Calculated properties

gas-phase dissociation C2F5CH2OH⁻ (in loosely held pieces) → CF3CF2CH2⁻ (much stretched) + OH, parent molecule: 2,2,3,3,3-pentafluoro-1-propanol
functional: ωB97M-V//ωB97X-D3(BJ)
remark: not checked against measurements
energy of dissociation at 0 K: 2.47 eV

the gas-phase dissociation GeCl3(dmae)⁻ (rearranged) → GeCl2(dmae)⁻ (rearranged) + Cl, dmae: 2-dimethylaminoethoxo
functional: ωB97M-V//ωB97X-D3(BJ)
remark: not checked against measurements
energy of dissociation at 0 K: 2.01 eV

gas-phase dissociation BF3(PMe3)⁺ (in loosely held pieces) → BF2(PMe3)⁺ + F
functional: ωB97M-V//ωB97X-D3(BJ)
remark: not checked against measurements
energy of dissociation at 0 K: 3.45 eV

formation of the Cl⁺ fragment ion from gaseous SbOCl3⁺ by neutral loss of SbOCl2
functional: ωB97M-V//ωB97X-D3(BJ)
remark: not checked against measurements
energy of dissociation at 0 K: 5.41 eV

IrOCl4⁺(g) dissociating from its rearranged geometry to IrCl4(g) and O⁺(g)
functional: ωB97M-V//ωB97X-D3(BJ)
remark: not checked against measurements
energy of dissociation at 0 K: 6.62 eV

dissociation of SF5Br⁻ into SF4Br⁻ and F in the gas phase
functional: ωB97M-V//ωB97X-D3(BJ)
remark: not checked against measurements
energy of dissociation at 0 K: 2.35 eV

dissociation of MoF2Cl⁻ into MoF2⁻ and Cl in the gas phase
functional: ωB97M-V//ωB97X-D3(BJ)
remark: not checked against measurements; a ground state's spin is unsure
energy of dissociation at 0 K: 4.57 eV

ZrHF⁻(g) → ZrF(g) + H⁻(g)
functional: ωB97M-V//ωB97X-D3(BJ)
remark: not checked against measurements; a ground state's spin is unsure
energy of dissociation at 0 K: 3.02 eV

the gas-phase dissociation GeH(SiH3)⁻ → Ge(SiH3) + H⁻
functional: ωB97M-V//ωB97X-D3(BJ)
remark: not checked against measurements
energy of dissociation at 0 K: 3.64 eV

gas-phase dissociation InBr3(thf)⁻ → InBr2(thf)⁻ + Br, thf: tetrahydrofuran
functional: ωB97M-V//ωB97X-D3(BJ)
remark: not checked against measurements
energy of dissociation at 0 K: 2.11 eV

gas-phase dissociation Si(NMe2)2⁺ → Si(NMe2) + NMe2⁺
functional: ωB97M-V//ωB97X-D3(BJ)
remark: not checked against measurements; a ground state's spin is unsure; the ion is taken intact, though it has a lower isomer
energy of dissociation at 0 K: 4.86 eV

SbHBr2⁻(g) → SbBr2(g) + H⁻(g)
functional: ωB97M-V//ωB97X-D3(BJ)
remark: not checked against measurements
energy of dissociation at 0 K: 3.77 eV